DFT results

crystal, space group, case, theory, remark, result
GeSi5, P3m1, "In substituting for Si (site 4 of 10), 10% In", HSE06, -, calculated electronic gap between occupied and empty levels 0.000 eV
C5PbSi4, #160, "neutral Si vacancy (site 4 of 4), 30-atom supercell", HSE06, "doubtful: the step to a band edge, which was taken from another method's bands, may not hold here", calculated electronic gap between occupied and empty levels 0.000 eV
HfSn3S8, Cm, "Bi substituting for Sn (site 3 of 3), 1 in 6", PBEsol0, -, calculated electronic gap between occupied and empty levels 0.000 eV
AlGaSb2, #160, -, rev-vdW-DF2, -, calculated electronic gap between occupied and empty levels 0.122 eV
Mg2GeSiN4, Pc, "neutral Ge-on-Mg antisite (site 2 of 2), 32-atom cell", LAK, -, calculated electronic gap between occupied and empty levels 2.243 eV
As3Ga5Sb2, #8, "Te dopant on an As site (site 1 of 3), substituted fraction x = 1/9", PBEsol, -, calculated electronic gap between occupied and empty levels 0.000 eV
NbP (niobium phosphide), #109, "neutral P on the Nb site, 36-atom supercell", r²SCAN+D3(BJ)-ATM, -, calculated electronic gap between occupied and empty levels 0.000 eV
As2In5P3, #8, "Si dopant on an As site (site 1 of 2), 16.7% Si substitution", PBEsol+D3(BJ), -, calculated electronic gap between occupied and empty levels 0.000 eV
MgZnO2, Cm, "N substituting for O (site 1 of 8), 1 in 16", B3LYP, -, calculated electronic gap between occupied and empty levels 2.330 eV; cell spin magnetic moment 1 μB; maximum spin magnetic moment on a single atom 0.597 μB
BiFe2AlO6, R3, "Pb substituting for Bi, 1 in 4", mBJ, -, calculated electronic gap between occupied and empty levels 0.000 eV
B20 cobalt monosilicide, #198, "neutral H interstitial, 32-atom supercell", PBE, -, calculated electronic gap between occupied and empty levels 0.000 eV
WMo3S2Te6, P-6m2, -, rev-vdW-DF2, -, calculated electronic gap between occupied and empty levels 0.000 eV
NaSi2N3, Cm, "neutral N vacancy (3-fold site), 36-atom cell", PBE0, -, calculated electronic gap between occupied and empty levels 2.337 eV; cell spin magnetic moment 1 μB; maximum spin magnetic moment on a single atom 0.168 μB
Ga2NP, #156, "neutral P vacancy (site 1 of 2), 32-atom supercell", HSE06, -, calculated electronic gap between occupied and empty levels 0.000 eV; maximum spin magnetic moment on a single atom 0.106 μB
PbSSeSn, #160, "Li dopant on a Sn site, 25% Li substitution", LDA, -, calculated electronic gap between occupied and empty levels 0.000 eV
Ge13Si3, #156, "As dopant on a Ge site (site 1 of 13), 7.69% As substitution", WC, -, calculated electronic gap between occupied and empty levels 0.000 eV